Simulation summary

Calculations on an O_i center in cubic In2O3 (charge +1, spin 1/2, about C1 symmetry, nucleus: In with 6 O at 2.08 to 2.26 Å, 2.18 Å from the atom with the most spin) with r2SCAN on HSE06 geometries yield a quadrupolar coupling constant CQ of ¹¹⁵In of 206 MHz and a Voronoi atomic spin population ρ of -0.003 electrons.